| formula | symmetry | system | method | remark | result |
|---|---|---|---|---|---|
| Si(100)-(2×1), with one H on each dimer atom | - | reaction Si-H* + InEt3 → Si-InEt2* + C2H6 (ligand exchange on a hydrogen-ended surface), 1.18 nm² cell | r2SCAN+rVV10 | its k-points omit Γ, so the gap may be too wide | calculated electronic gap of the thin slab model with its surface states prior to the reaction step 1.69 eV; calculated thin-slab band gap with surface states for the activated complex 1.63 eV; calculated final-state band gap Eg of the thin slab (with surface states, without any gas-phase product) 1.69 eV |
| orthorhombic dimolybdenum carbide (Mo2C) | Pbcn | interstitial B diffusion | RPBE on rescaled r2SCAN geometries | not checked against measurements | diffusion barrier in the (010) plane without zero-point correction 2.43 eV; activation energy for migration in the (010) plane including r2SCAN zero-point energy 2.42 eV |
| oxygen vacancy near the HfO2/Si(001) interface | - | 1.0 Å into the amorphous HfO2 from interface 2, the lower (001) face of Si against HfO2, total charge 0, reaction: the O vacancy + H2 → 2 H on its cations | HISS + transition-state theory with a kT/h prefactor | one path at one site in one model; the H2 is bound to the site; may include a change elsewhere in the stack; not checked against measurements | log10(k_reverse [s⁻¹]) at 125 °C, incl. ZPE -5.3; log10(k_reverse [s⁻¹]) at 400 °C, incl. ZPE 2.4 |
| a-GaZnO (Ga:Zn = 2:1) | - | Zn atom (bonded to 4 O; 3.43 Å from the defect) at an O vacancy (charge 0; the missing O was bonded to 3 Ga; nearest metals Ga at 1.6 Å, Ga at 1.7 Å, Zn at 3.4 Å, Zn at 3.4 Å and Ga at 3.5 Å) | r²SCAN | not checked against measurements; a learned potential made the glass; includes a lasting rearrangement of the glass; with the core hole its sign may differ | initial-state contribution to the Zn 1s binding energy shift from the average over Zn atoms in the defect-free film -0.21 eV; initial-state contribution to the Zn 1s binding energy shift, referenced to the same atom with no defect present 0.01 eV |
| zinc-blende GaAs | F-43m | Si on As's site next to Zn on Ga's site, charge 0, atom: Ga with 1 Si at 2.38 Å and 3 As at 2.46 to 2.50 Å, 2.4 Å from the defect | r2SCAN ΔSCF | such values missed their lab check, which had only other elements; one k-point can split like atoms by about 0.3 eV | initial-state component of the gallium 2p XPS chemical shift, referenced to the defect-free host -0.31 eV |
| hydroxylated monoclinic-phase ZrO2(-111) at 2.3 terminal OH, 2.3 bridging OH and 2.3 H2O per nm² | - | reaction O-H* + Si2Cl6 → O-Si(SiCl3)Cl2* + HCl (first ligand exchange; SiCl3 = trichlorosilyl), simulation cell of area 1.33 nm² | HSE06-D3(BJ)//r2SCAN+rVV10 | r2SCAN+rVV10 missed its lab check on barriers; a higher saddle may lie on the way; other bonds change too; the saddle covers only a later part of the step; the saddle covers only part of the step | reverse barrier from the adsorbed products 0.07 eV |
| reconstructed a-InGaZnO4 surface with OH, further modified with 5.2 HCl per nm² | - | recoil ejection of H2O from the surface, centre-of-mass kick of H2O away from the surface along its normal, not covalently bonded, O lying 1.08 Å below the highest atom, 1.16 nm² cell, 0 K | HSE06 on r2SCAN geometries | not checked against measurements; a learned potential made the glass | energy to remove a neutral H2O fragment to infinity without any relaxation 1.08 eV |
| α-cristobalite SiO2(101) with a single-silanol density of 4.9 nm⁻² | - | band of the antisymmetric deformation of CH3 bonded to Si (4 modes per cell) at the reacting site after the step O-H* + SiMe3(NC4H8) → O-SiMe2(NC4H8)* + CH4, simulation cell of 1.6 nm² | r2SCAN+rVV10 | such values missed their lab check in r2SCAN+rVV10; the product may have lower forms | lowest harmonic frequency in the band 1435 cm⁻¹; harmonic frequency ω of the band's highest-frequency mode 1450 cm⁻¹ |
| H2O on Al/Cu-terminated θ-CuAl2(101) | - | - | rev-vdW-DF2 | - | ΔZPVE on adsorption 0.06 eV; net Bader charge of the adsorbate -0.15 e; ΔWF on adsorption, 1.41 nm² per adsorbate -0.26 eV; upper end of the adsorbate's harmonic vibrational spectrum 3524 cm⁻¹ |
| bare Rh(111) | - | band of the C-H stretch of CH3 bonded to two Rh (the higher in wavenumber of 2 such; one mode per cell) at the reacting site after the step OMe* → O* + CH3* (earlier: OMe is adsorbed alone), 1.0 nm² cell | PBEsol | such values missed their lab check in r2SCAN+rVV10; the product may have lower forms | harmonic wavenumber 2924 cm⁻¹ |
| near-interface H interstitial at coherently strained Al0.5Ga0.5N on GaN(0001) | - | 5.3 Å into the GaN from interface 1, the Ga face, (0001), of GaN against Al0.5Ga0.5N, bonded to 1 N at charge +1, bonded to 3 Ga at charge -1, Fermi level at the VBM of GaN, against H2 molecules | HISS | one site in one model; its depth differs with its charge; not checked against measurements | E^f (q = +1) -1.21 eV |
| a-InZnO (In:Zn = 1:5) | - | O atom (bonded to 2 In and 2 Zn; 3.75 Å from the defect) at interstitial H (charge +1; as a hydroxyl; nearest metals Zn at 2.4 Å, Zn at 2.5 Å, Zn at 2.5 Å, Zn at 2.6 Å and In at 2.7 Å) | r²SCAN | such values missed their lab check; a learned potential made the glass | ¹⁷O NMR quadrupolar coupling parameter C_Q -2.59 MHz; EFG asymmetry parameter η 0.24 |
| protonolysis reaction WCl6(g) + CH3SH(g) → W(CH3S)Cl5(g) + HCl(g) | - | - | transition-state theory with Eckart tunneling on CCSD(T)//ωB97X-D3(BJ) (ωB97X-V for some structures) | the same calculation in ωB97M-V missed its lab check on rates; its basis overbinds saddles with such heavy atoms, so the barrier is probably too low | log10(k∞/cm³ molecule⁻¹ s⁻¹) at 100 °C -26.0; log10(k∞/cm³ molecule⁻¹ s⁻¹) at 200 °C -23.4; log10(k∞/cm³ molecule⁻¹ s⁻¹) at 300 °C -21.7; log10(k∞/cm³ molecule⁻¹ s⁻¹) at 400 °C -20.5 |
| fluorinated bixbyite In2O3(111), with 3.4 F per nm² | - | reaction In* + 3 F* + NH3(g) → In vacancy + InF2(NH2)(g) + HF(g) at a top In atom (originally bonded to 3 O and 3 F), 1.78 nm² cell | ωB97M-V//r2SCAN+rVV10 | r2SCAN+rVV10 missed its lab check on which materials etch | overall energy of reaction per atom etched 6.97 eV |
| the aqueous cleavage of the Sn-O bond of Sn(CH3)2(OH)-OSn(OH)2CH3 (a cluster model of a tin-oxo resist) by HF with H3O⁺ | - | 3 further explicit waters, etchant at 1 mol/L, its parts already together, a path on which the metal first binds the new group | PBE0-D3(BJ)/SMD//B3LYP-D4 | this method missed its lab check; the change with temperature is unreliable; a lower path may exist; the metal has fewer neighbors than in many solids, so may react far more easily than its film; the metal may hold too few waters; ωB97M-V's barriers on metals are below measured ones; forms with a further bridge, which can be much lower, were left out | log10(k_Eyring/s⁻¹) per bond at 80 °C with 1 mol/L pre-associated etchant 6.7 |
| rutile TiO2 with 4 interstitial H and 1 Ti vacancy in 16 formula units | - | stress-free P1 phase, most stable arrangement tested, ideal rutile frame with a ≤ b, single-domain state at fixed strain and 0 K | PBEsol | the same calculation in r2SCAN+rVV10 missed its lab check; the rutile cell can't hold a distortion that may lower it; a very soft mode makes the permittivity uncertain along one axis; functionals disagree over twofold along one direction; the cell is polar, so this may be a frozen ferroelectric's response; undoped rutile TiO2 comes out much too soft | smallest principal static dielectric constant εs,min 169; intermediate principal static dielectric constant 218; highest principal value of the static permittivity tensor 550 |
| tetragonal zirconium trialuminide (Al3Zr) | I4/mmm | free-standing [100] NW (diameter 0.94 nm), D0₂₃-type, 16 atoms per period along the axis, Al12Zr4 | RPBE on rescaled r2SCAN geometries | not checked against measurements | excess energy with respect to bulk at 0 K 0.808 eV per atom; energy relative to bulk, normalised to the nominal surface area (T = 0 K) 1.72 J/m^2 |
| gaseous CoCl2Br | - | name: bromodichlorocobalt | binary-encounter-Bethe (BEB) theory on G0W0 levels//ωB97X-D3(BJ) | not checked against measurements | total ionisation cross section σ_ion for 12 eV electrons 0.178 Å²; total ionisation cross section σ_ion for 15 eV electrons 2.00 Å²; total ionisation cross section σ_ion for 20 eV electrons 5.20 Å²; total ionisation cross section σ_ion for 30 eV electrons 9.36 Å²; total ionisation cross section σ_ion for 50 eV electrons 12.8 Å²; total ionisation cross section σ_ion for 70 eV electrons 13.5 Å² |
| amorphous Ga-Zn oxide (Ga:Zn = 1:2) | - | Ga atom (neighbours O at 1.83, 1.83, 1.85 and 1.89 Å; nearest metal Zn at 3.02 Å), defect-free, quenched sample 5 | r²SCAN | not checked against measurements; a learned potential made the glass | initial-state contribution to the Ga 1s binding energy shift from the average over Ga atoms in the defect-free film -0.35 eV |
| Ta-site Y in amorphous Ru37Ta37N26 | - | avg. over sites | RPBE on r2SCAN geometries | not checked against measurements; a learned potential made the glass; some hops differ from the host atom's; only 2 sites gave a value; sites were chosen for an easy hop of the host's atom | solute–vacancy binding energy for an adjacent Ta vacancy (positive = attraction) 0.01 eV; vacancy-hop activation energy relative to Ta self-diffusion (migration barrier difference minus binding energy) -1.10 eV |
| reaction Ru(C6H6)(chd)* → Ru(cyclo[CCHCHCHCHCH])(chd)* + H* on Al-terminated RuAl(100) precovered with 1.2 chd per nm² | - | 1.61 nm² cell, chd: 1,3-cyclohexadiene | optB88-vdW//rev-vdW-DF2 | the same calculation in rev-vdW-DF2 missed its lab check on clean surfaces' barriers; the barrier may be too low, as DFT didn't follow the whole path | intrinsic activation energy of the surface step, from the adsorbed reactant 0.69 eV; change in apparent activation energy relative to the clean surface, both measured from the gas phase -0.18 eV |
| Al(dmap)I2 adsorbed on Al-terminated Ni2Al3(10-11) | - | dmap: 1-dimethylamino-2-propoxide | r2SCAN+rVV10//rev-vdW-DF2 | the same calculation in rev-vdW-DF2 missed its lab check on binding energies; some starts fell apart, so it may be short-lived | harmonic free energy of adsorption at 10 Pa and 200 °C -0.65 eV; harmonic free energy of adsorption at 10 Pa and 300 °C -0.36 eV; harmonic free energy of adsorption at 10 Pa and 400 °C -0.07 eV |
| a-InGaO (In:Ga = 3:1) | - | O atom (bonded to 1 In and 2 Ga; 3.98 Å from the defect) at an O vacancy holding two H (charge 0; as two H on metals; the missing O was bonded to 3 In and 1 Ga; nearest metals In at 2.1 Å, Ga at 2.2 Å, In at 2.3 Å, In at 2.4 Å and In at 3.3 Å) | LAK on r2SCAN geometries | such values missed their lab check; a learned potential made the glass | ¹⁷O NMR quadrupolar coupling parameter C_Q 4.23 MHz |
| wurtzite GaN | P63mc | Sc on Ga's site next to a vacancy of Ga, charge 0, spin 3/2, about Cs symmetry, nucleus: Ga with 4 N at 1.93 to 1.95 Å, 3.89 Å from the atom with the most spin | r2SCAN on HSE06 geometries | - | ⁶⁹Ga quadrupolar coupling constant CQ 8.97 MHz; integrated spin magnetization in the atom's Voronoi volume -0.004 electrons |